First-principles data

Formula  Case  Functional  Remark  Result
pristine iridium (111) substrate  O atom (in ClMoO2; bonded to Mo, and to Ir of the surface; one of 2 alike) of the adsorbed product of the step MoO2Cl2 → MoO2Cl* + Cl*, surface coverage 0.98 nm⁻²  RPBE ΔSCF on r2SCAN+rVV10 geometries  not checked against measurements; the product may have lower forms  O 1s core-electron binding energy shift (ΔCEBE) relative to O bound to Mo in an isolated MoO2Cl2 molecule once the adsorbate-free substrate's work function is added -2.78 eV
gas-phase dissociative ionization e⁻ + Nb(NtBu)Br2 → Nb(NtBu)Br + Br⁺ + 2 e⁻  -  r2SCAN-D4//ωB97X-D3(BJ)  not checked against measurements  thermochemical threshold at 0 K 16.18 eV
reactant complex of the gas-phase reaction Hf(CH3O)3Cp + SiH3OH → Hf(OSiH3)(CH3O)3 + CpH  singlet; second reactant: a molecular model of a lone silanol, in its smallest model; surface modeled: silica  ωB97M-V//ωB97X-D3(BJ)  not checked against measurements  enthalpy change from the free reactants at 298 K -54.4 kJ/mol
neutral Kr atom interacting with a neutral La atom in vacuum  head-on impact, CM-frame energies, lowest electronic state obtained  scalar-relativistic MP2  not checked against measurements; less sure, as one determinant describes the pair poorly  r_min at 3 eV 2.314 Å
loss of one H atom from adsorbed AlH3 to the surface, forming AlH2* and H*, on Al-terminated Al3Ta(110)  -  r2SCAN+rVV10//rev-vdW-DF2  this method puts whole depositions too far uphill  surface reaction energy ΔE, each adsorbate in its own cell 0.76 eV
monoclinic HfO2(-111) hydroxylated to 2.3 bridged and 2.3 terminal OH groups/nm²  surface Hf atom (bonded to 6 O, and to Cl of the adsorbate; 1.6 Å below the adsorbate-free surface's top heavy atom; one of 2 alike) beside the adsorbed product of the step O-H* + TiCl4 → O-TiCl3* + HCl, surface coverage 0.76 nm⁻²  r2SCAN+rVV10  the product may have lower forms  smallest bond length d(Hf–O) 2.00 Å; Hf-O bond length (max) 2.26 Å; Hf–Cl(ads) bond length 2.66 Å
Si-terminated C49-TiSi2(021) slab (cell edges a < c < b) with adsorbed SiBr3I  -  r2SCAN+rVV10//rev-vdW-DF2  the same calculation in rev-vdW-DF2 missed its lab check  surface binding energy of the adsorbate, Eb (negative if bound) -0.48 eV; formation energy relative to HBr(g), SiH4(g), HI(g) and H2(g) -3.51 eV
amorphous indium gallium zinc oxide with an atomic ratio of In:Ga:Zn = 2:1:1  Zn atom (bonded to 4 O; 3.67 Å from the defect) at interstitial H (charge +1; as a hydroxyl; nearest metals In at 2.6 Å, In at 2.8 Å, Ga at 2.8 Å, In at 2.9 Å and Ga at 3.1 Å)  DFT-r2SCAN  not checked against measurements; a learned potential made the glass; without the cell's charged background, about 0.2 eV higher per unit of positive charge; with the core hole its sign may differ  initial-state contribution to the Zn 1s binding energy shift from the average over Zn atoms in the defect-free film 0.27 eV; change in the atom's initial-state Zn 1s binding energy on introducing the defect 0.03 eV
4H-SiC (P63mc) with N on 1.56% of the Si sites (7.6×10²⁰ cm⁻³)  periodic array of neutral dopants, site beside 4 C (quasi-cubic), at the undoped r2SCAN lattice, site symmetry m, no spin-orbit coupling  HSE06 on r2SCAN geometries  not checked against measurements; another form is close in energy, and other methods may prefer it  magnetic moment per dopant atom 1 μB; local magnetization on N 0.21 μB; magnetic moment on the nearest neighbors of N 0.28 μB
gas-phase dissociation Al(NEtMe)2⁻ → Al(NEtMe) + NEtMe⁻  -  ωB97M-V//ωB97X-D3(BJ)  not checked against measurements  fragmentation energy at 0 K 2.53 eV
an isolated pair of neutral Ne atoms  lowest electronic state found, the interaction energy over the bare nuclei's repulsion  scalar-relativistic r2SCAN  this method missed its lab check on noble gases' repulsion below 80 eV  screening function at an interatomic distance of 1.4 Å 0.00582; screening function at an interatomic distance of 1.5 Å 0.00391; screening function at an interatomic distance of 1.6 Å 0.00261; screening function at an interatomic distance of 1.8 Å 0.00113; screening function at an interatomic distance of 2 Å 0.000462; screening function at an interatomic distance of 2.2 Å 0.000170
the gas-phase dissociation MoMe(CO)2 → MoMe(CO) + CO  -  ωB97M-V//ωB97X-D3(BJ)  not checked against measurements  bond dissociation energy D_0 1.46 eV